DFT results

With PBE, we obtain for LaCr2Si2 (I4/mmm) a theoretical density of 5.53 g/cc, a ΔE vs. competing phases of 101 meV atom⁻¹, a cohesive energy per atom of 4.73 eV/atom and a DOS at the Fermi level of 0.42 per eV per atom. Calculations on Cs4CaCr3I12 (Im-3) with r²SCAN yield a theoretical density of 4.57 g/cc, a ΔE vs. competing phases of 28 meV atom⁻¹ and a cohesive energy per atom of 2.78 eV/atom. With r²SCAN, we obtain for Ta3Re3BeSi2 (P-62m) a theoretical density of 15.20 g/cc, a ΔE vs. competing phases of -79 meV atom⁻¹, a cohesive energy per atom of 7.23 eV/atom and a DOS at the Fermi level of 0.13 per eV per atom. With r²SCAN, we obtain for Cs2La(N3)Te2 (P-3m1) a theoretical density of 4.06 g/cc, a ΔE vs. competing phases of 79 meV atom⁻¹ and a cohesive energy per atom of 3.99 eV/atom. With r²SCAN, we obtain for Th7Co3 (P63mc) a theoretical density of 11.84 g/cc, a ΔE vs. competing phases of -10 meV atom⁻¹, a cohesive energy per atom of 5.72 eV/atom and a DOS at the Fermi level of 1.11 per eV per atom. With r2SCAN+rVV10, we obtain for KHoS2 (I4/mcm) a theoretical density of 4.26 g/cc. With r²SCAN, we obtain for Mg3Ir3Ga2 (P-4m2) a theoretical density of 11.07 g/cc, a cohesive energy per atom of 4.45 eV/atom and a DOS at the Fermi level of 0.27 per eV per atom. Calculations on K2Mo5O15 (C2/m) with r2SCAN+rVV10 yield a theoretical density of 4.39 g/cc, a ΔE vs. competing phases of 19 meV atom⁻¹, a cohesive energy per atom of 5.59 eV/atom and a DOS at the Fermi level of 0.05 per eV per atom. With r²SCAN, we obtain for polydymite (trinickel tetrasulfide) a theoretical density of 4.84 g/cc, a ΔE vs. competing phases of -42 meV atom⁻¹, a cohesive energy per atom of 4.17 eV/atom and a DOS at the Fermi level of 0.41 per eV per atom. Measurements on it find a density of 4.81 g/cm³. With r²SCAN, we obtain for Rb2NaBiF6 (Fm-3m) a theoretical density of 4.73 g/cc, a ΔE vs. competing phases of 16 meV atom⁻¹ and a cohesive energy per atom of 3.85 eV/atom. With PBE, we obtain for Sr2Mg(BO3)2 (C2/m) a theoretical density of 4.10 g/cc, a ΔE vs. competing phases of -9 meV atom⁻¹ and a cohesive energy per atom of 6.07 eV/atom. Calculations on lead tetrafluoride (PbF4) (I41/a) with PBE yield a theoretical density of 6.61 g/cc, a ΔE vs. competing phases of 17 meV atom⁻¹ and a cohesive energy per atom of 3.33 eV/atom. When PbF4 (I4/mmm) is measured, the cohesive energy is 3.02 eV per atom (heats of formation). When PbF4 (tetragonal, I4/mmm) is measured, the density is 6.7 g/cm³ (298 K). Calculations on LiFe2TaO6 (Fdd2) with r2SCAN+U yield a theoretical density of 6.05 g/cc and a ΔE vs. competing phases of 111 meV atom⁻¹. With r²SCAN, we obtain for NbVSi4 (P6422) a theoretical density of 5.21 g/cc, a ΔE vs. competing phases of 35 meV atom⁻¹, a cohesive energy per atom of 5.43 eV/atom and a DOS at the Fermi level of 0.46 per eV per atom. Calculations on Cu2OCl2 (I41/amd) with PBE yield a theoretical density of 3.71 g/cc, a ΔE vs. competing phases of 16 meV atom⁻¹, a cohesive energy per atom of 3.15 eV/atom and a DOS at the Fermi level of 0.11 per eV per atom. Experimentally, Cu2OCl2 (Fddd) has a density of 4080 kg/m³. Calculations on Ag2PdBr6 (Fddd) with r²SCAN yield a theoretical density of 5.44 g/cc and a cohesive energy per atom of 2.36 eV/atom.